crystal, case, theory, remark, result
"amorphous SiO2 with a methylated surface, used as a model of SiOCH, having 2.8 Si-CH3 and 1.4 OH per square nanometer", "reaction O-H* + AlH3(NMe3) → O-AlH2(NMe3)* + H2 (AlH3(NMe3) = trihydrido(trimethylamine)aluminium) at a full inhibitor layer of (dimethylamino)trimethylsilane (bound by SiMe3(NMe2) + H* → SiC3H9* + C2H7N; 0.7 per nm²), 1.45 nm² periodic slab model", rev-vdW-DF2//r²SCAN+rVV10, not checked against measurements; one patch of a glass that a learned potential made; the slab may have a lower form, "transition-state energy referenced to the reactants at infinite separation 0.92 eV; activation barrier relative to the adsorbed state 1.41 eV; inhibitor-induced shift in transition-state energy (inhibited minus uninhibited surface, each at its best site) 1.15 eV; energy of the adsorbed products relative to the separated reactants -0.10 eV; overall reaction energy, separated reactants to separated products -0.22 eV"
0.25 ML O(hcp)/Ru(0001) in the (2×2) phase, "reaction Ru(tmm)(CO)3 → C7H5O3Ru* + H* (by C-H scission, on the surface's metal atoms; Ru(tmm)(CO)3 = tricarbonyl(trimethylenemethane)ruthenium) at a full inhibitor layer of (dimethylamino)trimethylsilane (bound by SiMe3(NMe2) → SiC3H9* + C2H6N*; 1.1 per nm²), 1.76 nm² periodic slab model", r²SCAN+rVV10, "not checked against measurements; no path to this product was searched; the inhibitors move aside, over an unknown barrier", energy of the adsorbed products relative to the separated reactants -2.16 eV
"amorphous Ta2O5 with 4.7 OH per nm², carrying the product of O-H* + Ru(acac)3 → O-Ru(acac)2* + Hacac", "H2 adsorbed, 1.27 nm² periodic slab model", r²SCAN+rVV10, one patch of a glass that a learned potential made; the slab has a lower form, minimum H(molecule)–Ru(surface) distance 1.76 angstrom; maximum H–H bond elongation in the adsorbed molecule relative to the free molecule 12 %; net QTAIM (Bader) charge of the adsorbed species 0.02 e
"native oxide of Co metal (wurtzite CoO(0001) model, 5.7 bridging OH groups per nm²)", "reaction HfCl4 → HfCl3* + Cl* at a full inhibitor layer of 3-hexyne (bound by hexyne + H* → C6H11*; 2.8 per nm²), less one molecule per cell,, 1.40 nm² periodic slab model", r²SCAN+rVV10, not checked against measurements, "transition-state energy referenced to the reactants at infinite separation -2.81 eV; activation barrier relative to the adsorbed state 0.26 eV; inhibitor-induced shift in transition-state energy (inhibited minus uninhibited surface, each at its best site) -0.05 eV; energy of the adsorbed products relative to the separated reactants -2.96 eV"
non-crystalline HfO2 with 6.7 surface OH groups per square nanometer, "trichloro(cyclopentadienyl)hafnium adsorbed on a full inhibitor layer of butanethiol (bound by BuSH + OH* → C4H9S* + H2O; 3.3 per nm²), 1.19 nm² periodic slab model", rev-vdW-DF2//r²SCAN+rVV10, not checked against measurements; includes a rearrangement of the surface; one patch of a glass that a learned potential made, "molecular adsorption energy, E(surface + molecule) − E(surface) − E(molecule) -1.14 eV"
clean (110) facet of Mo, "MoCl5 adsorbed on a full inhibitor layer of benzoic acid (bound by PhCOOH → C7H5O2* + ½ H2; 2.0 per nm²), less one molecule per cell,, 10 Pa gas pressure, 1.54 nm² cell", transition-state theory on rev-vdW-DF2//r²SCAN+rVV10, "not checked against measurements; the adsorbed precursor has a lower state, perhaps behind a barrier; with estimated vibrations", "log10 θeq of the intact molecule at 400 °C, neglecting reactions 0.0"
clean (110) facet of Cu, "MoO2Cl2 adsorbed on a full inhibitor layer of (dimethylamino)trimethylsilane (bound by SiMe3(NMe2) → SiC5H14N* + ½ H2; 1.9 per nm²), 1.08 nm² periodic slab model", rev-vdW-DF2//r²SCAN+rVV10, not checked against measurements, "molecular adsorption energy, E(surface + molecule) − E(surface) − E(molecule) -1.33 eV"
"Si(100)-(2×1), with one H on each dimer atom, carrying the product of Si-H* + Ru(cymene)(chd) → Si-Ru(cymene)(chd·H)*", "reaction Ru(cymene)(chd·H)* + H2 → RuH(cymene)* + chd·H2, 10 Pa gas pressure, 1.18 nm² cell", transition-state theory on r²SCAN+rVV10, not checked against measurements; a lower path may exist; the precursor's own reaction is doubtful; the saddle may be that of another motion, "log10 of net reaction events per site per second at 150 °C, disregarding competing reactions -7.0; log10 of net reaction events per site per second at 250 °C, disregarding competing reactions -4.7; log10 of net reaction events per site per second at 350 °C, disregarding competing reactions -3.1; log10 of net reaction events per site per second at 450 °C, disregarding competing reactions -1.9"
bare (100) face of TiN, "reaction [C2H5S2]* + Ru(tmm)(CO)3 → [C2H5S2]Ru(tmm)(CO)2* + CO (Ru(tmm)(CO)3 = tricarbonyl(trimethylenemethane)ruthenium) at a full inhibitor layer of 1,2-ethanedithiol (bound by ethanedithiol → C2H5S2* + ½ H2; 3.4 per nm²), less one molecule per cell,, 1.78 nm² periodic slab model", r²SCAN+rVV10, an unconfirmed saddle; the reference layer relaxed to a lower form, partial charge of the reacting S atom at the transition state from Bader analysis -0.50 e; partial charge of the reacting Ru atom at the transition state from Bader analysis 0.88 e; partial charge of the reacting C atom at the transition state from Bader analysis 1.10 e
θ-TaN(0001) bearing a full NH overlayer in the N sites of the following layer, "reaction N-H* + SiMe3(NMe2) → N-SiMe3* + HNMe2 (SiMe3(NMe2) = (dimethylamino)trimethylsilane), 0.89 nm² periodic slab model", rev-vdW-DF2//r²SCAN+rVV10, not checked against measurements; a structure isn't fully relaxed; its electronic state is in doubt, "energy of the adsorbed products relative to the separated reactants -0.59 eV; overall reaction energy, separated reactants to separated products -0.20 eV; energy required to desorb the gaseous product 0.40 eV"
bare NiAl(110), "reaction Hf(OtBu)4 → C16H35HfO4* + H* (by C-H scission; Hf(OtBu)4 = tetrakis(tert-butoxo)hafnium), 0.92 nm² cell, gas at 10 Pa", transition-state theory on optB88-vdW//r²SCAN+rVV10, r2SCAN+rVV10 missed its lab check on sticking probabilities; assumes that the H is carried off; crowded by its periodic images, "log10 of net reaction events per site per second at 150 °C, disregarding competing reactions 1.3; log10 of net reaction events per site per second at 250 °C, disregarding competing reactions 2.4; log10 of net reaction events per site per second at 350 °C, disregarding competing reactions 0.8; log10 of net reaction events per site per second at 450 °C, disregarding competing reactions -0.3"
bare TiC(100) against amorphous HfO2 terminated by 6.7 OH per nm², "initial uptake of tetrakis(dimethylamido)hafnium with no inhibitor, p_precursor = 10 Pa", transition-state theory on rev-vdW-DF2//r²SCAN+rVV10 (no better than guessing on published processes), "this method missed its lab check on sticking probabilities; first steps on ideal surfaces, not a film's selectivity; one patch of a glass that a learned potential made; the limits are for a further step that takes 1 s or no time; this approach missed its lab check on selectivity; uptake on TiC(100) may be too high", lower limit of log10 of the uptake rate on TiC(100) over that on HfO2 at 250 °C -5.4; lower limit of log10 of the uptake rate on TiC(100) over that on HfO2 at 350 °C -8.2; upper limit of lg(R_TiC(100)/R_HfO2) at T = 250 °C 0.0; upper limit of lg(R_TiC(100)/R_HfO2) at T = 350 °C 0.1
product state of O-H* + MoO2Br2 → O-MoO2Br* + HBr on hydroxylated monoclinic ZrO2(-111) (4.5 bridging OH nm⁻²), "reaction MoO2Br* + H2 → (MoO2Br·H2)* (with its H-H bond parted), 10 Pa gas pressure, 1.33 nm² cell", transition-state theory on rev-vdW-DF2//r²SCAN+rVV10, "not checked against measurements; a structure isn't fully relaxed; the product can fall back, so it assumes a further step that takes 1 s; with estimated vibrations", "log10 of net reaction events per site per second at 150 °C, disregarding competing reactions -17.8; log10 of net reaction events per site per second at 250 °C, disregarding competing reactions -16.6; log10 of net reaction events per site per second at 350 °C, disregarding competing reactions -15.8; log10 of net reaction events per site per second at 450 °C, disregarding competing reactions -15.3"
clean (110) facet of Ta, "bis(ethylcyclopentadienyl)ruthenium adsorbed, 1.23 nm² periodic slab model", r²SCAN+rVV10, the adsorbed molecule has a nearly broken bond, change in surface dipole moment per simulation cell upon adsorption (positive when its positive end faces outward) 1.01 e Å; Δφ on adsorption -1.50 eV; ZPE correction to E_ads -0.20 eV; harmonic adsorption entropy at 250 °C and 1 bar -208 J/(mol K)
clean (111) facet of Rh, "(dimethylamino)trimethylsilane adsorbed, 0.99 nm² periodic slab model", r²SCAN+rVV10, r2SCAN+rVV10's magnetism here may be an artefact, minimum N(molecule)–Rh(surface) distance 2.26 angstrom; maximum relative elongation of the molecule's Si–N bonds on adsorption 5 %; net QTAIM (Bader) charge of the adsorbed species 0.11 e
"amorphous Al2O3 with 7.2 OH per nm², carrying the product of O-H* + MoO2Br2 → O-MoO2Br* + HBr", "reaction MoO2Br* + H2 → MoHO2* + HBr, 10 Pa gas pressure, 1.11 nm² cell", transition-state theory on rev-vdW-DF2//r²SCAN+rVV10, not checked against measurements; one patch of a glass that a learned potential made; the slab has a lower form, "log10 of net reaction events per site per second at 150 °C, disregarding competing reactions -16.0; log10 of net reaction events per site per second at 250 °C, disregarding competing reactions -12.5; log10 of net reaction events per site per second at 350 °C, disregarding competing reactions -10.1; log10 of net reaction events per site per second at 450 °C, disregarding competing reactions -8.3"
clean (110) facet of W, "reaction Hf(MeCp)2Me2 → C14H19Hf* + H* (by C-H scission; Hf(MeCp)2Me2 = dimethylbis(methylcyclopentadienyl)hafnium) at a full inhibitor layer of butanethiol (bound by BuSH → C4H9S* + ½ H2; 6.1 per nm²), 10 Pa gas pressure, 1.48 nm² cell", transition-state theory on optB88-vdW//r²SCAN+rVV10, "not checked against measurements; from a constrained structure, not a true saddle; the final products' energy is unknown; the inhibitors move aside, over an unknown barrier; with estimated vibrations", "log10 of net reaction events per site per second at 150 °C, disregarding competing reactions -78.5; log10 of net reaction events per site per second at 250 °C, disregarding competing reactions -64.1; log10 of net reaction events per site per second at 350 °C, disregarding competing reactions -54.3"
"OH-terminated disordered RuO2 layer on Ru(0001) at 3.8 OH/nm², modelling native ruthenium oxide", "reaction HfCp2Cl2 → Hf(C5H5)Cl2* + C5H5* (with further changes of bonds; HfCp2Cl2 = dichlorobis(cyclopentadienyl)hafnium), 10 Pa gas pressure, 1.57 nm² cell", transition-state theory on r²SCAN+rVV10, this method missed its lab check on sticking probabilities; a lower path may exist; includes a rearrangement of the surface; one patch of a glass that a learned potential made; other bonds change too; with estimated vibrations, "lg(A/s⁻¹) for the forward reaction of the adsorbed reactant, T = 250 °C 13.1; lg(k/s⁻¹) for the reaction starting from the adsorbed state, 250 °C 4.7"
"amorphous WO3 with 4.1 OH per nm² (a model of tungsten's native oxide), carrying the product of O-H* + Mo(cht)(CO)3 → O-Mo(CO)3(cht·H)*", "reaction Mo(CO)3(cht·H)* + H2 → Mo(CO)2(cht·H)(H2)* + CO, 1.46 nm² periodic slab model", r²SCAN+rVV10, one patch of a glass that a learned potential made; the precursor's own reaction is doubtful, partial charge of the reacting Mo atom at the transition state from Bader analysis 1.53 e; partial charge of the reacting C atom at the transition state from Bader analysis 1.14 e
amorphous InGaZnO4 with 6.9 OH per nm², "(1-ethyl-1,4-cyclohexadiene)(ethylbenzene)ruthenium adsorbed, 1.16 nm² cell", transition-state theory on HSE06-D3(BJ)//r²SCAN+rVV10, not checked against measurements; crowded by its periodic images; one patch of a glass that a learned potential made; the slab has a lower form, molecular desorption activation energy from the local Arrhenius slope at 250 °C 1.23 eV; log10 of the molecular desorption rate constant in s⁻¹ at 150 °C 3.8; log10 of the molecular desorption rate constant in s⁻¹ at 250 °C 6.6; log10 of the molecular desorption rate constant in s⁻¹ at 350 °C 8.5; log10 of the molecular desorption rate constant in s⁻¹ at 450 °C 9.9
β-Si3N4(0001) functionalized with Si-H (6.0 nm⁻²) and NH (6.0 nm⁻²), "reaction Si-H* + Ru(dmbd)(CO)3 → Si-Ru(CO)3(dmbd·H)* (Ru(dmbd)(CO)3 = tricarbonyl(2,3-dimethylbutadiene)ruthenium), 1.50 nm² periodic slab model", optB88-vdW//r²SCAN+rVV10, r2SCAN+rVV10 missed its lab check on barriers, activation barrier relative to the adsorbed state 2.04 eV; transition-state energy referenced to the reactants at infinite separation 1.28 eV
"amorphous MoO3 with an OH density of 4.1 nm⁻², as a model of native Mo oxide", "H2 adsorbed on a full inhibitor layer of butanethiol (bound by BuSH + OH* → C4H9S* + H2O; 4.1 per nm²), 1.46 nm² periodic slab model", r²SCAN+rVV10, one patch of a glass that a learned potential made, change in surface dipole moment per simulation cell upon adsorption (positive when its positive end faces outward) -0.01 e Å; ZPE correction to E_ads 0.05 eV; harmonic adsorption entropy at 250 °C and 1 bar -72 J/(mol K)
"clean NiSi(010) (Pnma setting, b the shortest axis)", "reaction RuCp2 → C10H9Ru* + H* (by C-H scission; RuCp2 = bis(cyclopentadienyl)ruthenium), 1.13 nm² periodic slab model", optB88-vdW//r²SCAN+rVV10, not checked against measurements; the slab has a lower form, energy of the adsorbed products relative to the separated reactants -1.41 eV